r2SCAN gives Li<sub>3</sub>Cu<sub>8</sub> [#2] a net magnetization of 0.0 Bohr magnetons per atom.